According to harmonic transition-state theory on RPBE//rev-vdW-DF2, the reaction Si(CH3)3(N(C(CH3)(NCH3))(CH3))* → Si(CH3)2(N(C(CH3)(NCH3))(CH3))* + CH3* on Cu(111) (remark: the reactant is unbound in this method, so this means little) has a log10 of the forward rate constant in s⁻¹ (200 °C) of -12.8, a log10 of the forward rate constant in s⁻¹ (300 °C) of -8.6 and a log10 of the forward rate constant in s⁻¹ (400 °C) of -5.6. At the harmonic transition-state theory on rev-vdW-DF2 level, the reaction C2* → 2 C* on Al/Sc-terminated Al3Sc(111) (remark: this method missed its lab check on barriers; the surface itself rearranges) shows a log10 of the forward rate constant in s⁻¹ (200 °C) of -0.5, a log10 of the forward rate constant in s⁻¹ (300 °C) of 1.9 and a log10 of the forward rate constant in s⁻¹ (400 °C) of 3.6. At the harmonic transition-state theory on rev-vdW-DF2 level, CNH2* → NH2* + C* on Ru(10-11) (remark: this method missed its lab check on barriers) shows a log10 of the forward rate constant in s⁻¹ (200 °C) of 2.0, a log10 of the forward rate constant in s⁻¹ (300 °C) of 4.0, a log10 of the forward rate constant in s⁻¹ (400 °C) of 5.5 and a log10 of the backward rate constant in s⁻¹ (300 °C, per site at unit coverages) of -2.6. According to harmonic transition-state theory on RPBE//rev-vdW-DF2, the CH3N(C)CH2CH(CH3)O* + O* → CH3N(C)CH2CH(CH2)O* + OH* step on the (111) surface of Ni has a log10 of the forward rate constant in s⁻¹ (200 °C, per site at unit coverages) of -8.3, a log10 of the forward rate constant in s⁻¹ (300 °C, per site at unit coverages) of -4.6, a log10 of the forward rate constant in s⁻¹ (400 °C, per site at unit coverages) of -2.0 and a log10 of the backward rate constant in s⁻¹ (300 °C, per site at unit coverages) of 3.6.